* O on S's site in free-standing monolayer GeS (puckered): HSE favored charge state with the Fermi energy at the gap centre 0.00 e, only stable defect charge 0.00 e
* single Ta adatom on H/Ru(0001) (θ_H = 1 ML in fcc hollows), allowing chemical reaction with the surface: r2SCAN+rVV10 (remark: this method missed its lab check; it reacts with the surface, and a lower structure may well be missing) adatom binding energy E_b, free-atom reference (positive = bound) 6.65 eV
* zinc-blende gallium(III) phosphide [F-43m, no. 216], H_i, charge state -1: HSE H–P distance (4th to 6th nearest P atoms) 2.80 Å, H–P stretching force constant for the 4th to 6th nearest P atoms 0.8 eV/Å²
* amorphous In-Zn oxide (In:Zn = 2:1), O atom (bonded to 4 Zn; 2.74 Å from the defect) at interstitial H (charge +1; as a hydroxyl; nearest metals In at 2.6 Å, In at 2.6 Å, Zn at 2.7 Å, Zn at 2.8 Å and Zn at 3.0 Å): r²SCAN (remark: not checked against measurements; a learned potential made the glass; includes a lasting rearrangement of the glass; without the cell's charged background, about 0.2 eV higher per unit of positive charge; with the core hole its sign may differ) O 1s binding energy shift in the initial-state approximation, relative to the O mean in the pristine film -0.06 eV, O 1s binding energy shift in the initial-state approximation, relative to the same atom without the defect -0.13 eV
* gaseous AuMe(PMe3), name: methyl(trimethylphosphine)gold: ωB97X-D3(BJ) zero-point vibrational energy (ZPVE) 4.111 eV
* reaction CF3C(O)2CHC(CF3)O* → hfac* + O* on Ir(211), hfac: hexafluoroacetylacetonate: harmonic transition-state theory on optB88-vdW//rev-vdW-DF2 (remark: the same calculation in rev-vdW-DF2 missed its lab check on barriers) log10(k_f/s⁻¹) at 200 °C 3.9, log10(k_f/s⁻¹) at 300 °C 5.6, log10(k_f/s⁻¹) at 400 °C 6.7, base-10 logarithm of the per-site reverse rate constant in s⁻¹ at 300 °C and unit coverages -4.6
* non-crystalline In–Ga–Zn oxide with [In]:[Ga]:[Zn] = 5:1:6, O atom (bonded to 1 In, 1 Ga and 1 Zn; 2.60 Å from the defect) at an O vacancy holding one H (charge +1; as H on metal; the missing O was bonded to 1 In, 1 Ga and 1 Zn; nearest metals Ga at 1.8 Å, In at 2.0 Å, Zn at 2.8 Å, In at 3.4 Å and Zn at 3.7 Å): LAK on r2SCAN geometries (remark: such values missed their lab check; a learned potential made the glass) NQCC C_Q for ¹⁷O 4.57 MHz
* planar layered-hexagonal AlN, constrained flat, in-plane lattice fixed to that of wurtzite (0001) at -1% biaxial strain: HSE06 on r2SCAN+rVV10 geometries (remark: this method missed its lab check) theoretical E_g 5.08 eV
* bilayer of H-MoSTe (Te-Mo-S from the bottom) on WSe2 sliding from AbA BaB to AbA CbC stacking, sites labeled bottom to top, uppercase for anions and lowercase for cations, strained to the same lattice parameter: rev-vdW-DF2 (remark: not checked against measurements; sensitive to the choice of valence shells) layer-layer binding energy in the AbA BaB registry 23.99 meV/Å², sliding energy barrier from AbA BaB stacking 40.20 meV per unit cell, barrier height per area ΔE/A for sliding out of AbA BaB stacking 4.213 meV/Å², barrier to interlayer slip out of AbA CbC stacking 1.07 meV per unit cell, maximum interlayer shear stress for sliding out of AbA BaB stacking 781 MPa
* w-GaN:Er with Er at 25% of cation sites, stress-free, one Ga36Er12N48 SQS, homogeneous ferroelectric reversal along the path through the layered-hexagonal nonpolar reference: HSE06 on r2SCAN+rVV10 geometries (remark: not checked against measurements) transition-state energy for polarization switching, relative to the initial polar state 315.9 meV per formula unit
* amorphous ternary oxide containing indium and gallium in a mole ratio of 1 to 5, O atom (bonded to 1 In and 2 Ga; 3.55 Å from the defect) at interstitial H (charge -1; as H on metal; nearest metals Ga at 1.7 Å, In at 2.3 Å, Ga at 2.5 Å, In at 2.8 Å and In at 3.1 Å): HSE06 on r2SCAN geometries (remark: such values missed their lab check; a learned potential made the glass; usually not the lowest form at this charge) NQCC C_Q for ¹⁷O 5.34 MHz
* alpha-quartz silicon dioxide [P3221, no. 154], nearest-neighbor P_Si–V_O pair, spin-polarized, total moment 0 μB at charge state +3 and 1 μB at charge state +2, not the lowest-energy structure but a metastable one at charge state +3: r²SCAN (remark: the pair isn't bound at some charges; an unsure charge correction; one charge would lose its carrier to a band; from an extrapolated curve; such values missed their lab check) Franck–Condon relaxation energy in charge state +3 after a vertical transition from charge state +2 2.28 eV, HR factor, q = +3, starting at the q = +2 geometry 63
* gas-phase reaction ScEt3 + NH3 → ScEt2(NH2) + C2H6: transition-state theory on r2SCAN-D4//PBE0-D3(BJ) (remark: not checked against measurements; the reactants first form a complex; the barrier from the reactants' complex may be much higher; at the collision or kT/h limit) lg(k′/s⁻¹) at 200 °C and 100 Pa coreactant partial pressure, pseudo-first-order 7.0, lg(k′/s⁻¹) at 300 °C and 100 Pa coreactant partial pressure, pseudo-first-order 6.9
* alpha-SnO [P4/nmm], N on O's site, charge -1, atom: O with 4 Sn at 2.17 to 2.28 Å and 1 N at 2.77 Å, 2.8 Å from the defect: r2SCAN ΔSCF (remark: such values missed their lab check) ΔE_B(O 1s) relative to the perfect crystal -0.31 eV, initial-state term of ΔE_B(O 1s) (defective minus perfect crystal) -0.32 eV, final-state relaxation contribution to the O 1s BE shift from the perfect-lattice value 0.01 eV
* one antimony atom incorporated on the zirconium sublattice of ZrSi2 at 4.3 Å below the silicon-terminated (021) face, axes c < a < b: BEEF-vdW on rescaled rev-vdW-DF2 geometries (remark: the same calculation in rev-vdW-DF2 missed its lab check on pure metals; reference state: metastable, as a structure with a displaced host atom lies lower) segregation energy relative to the equivalent site 4.6 Å below the surface (negative if this site is favored) 0.18 eV
* Sn ad-cluster of 6 atoms on Si(111) with full H termination, one H to each top Si atom, lowest-energy isomer identified, without surface reaction: HSE06+D3(BJ)//r2SCAN+rVV10 (remark: the same calculation in r2SCAN+rVV10 missed its lab check; rests on an intact structure that is metastable against reacting with the surface) E_4 + E_2 − E_N (adsorbed clusters, N the total number of atoms) 3.33 eV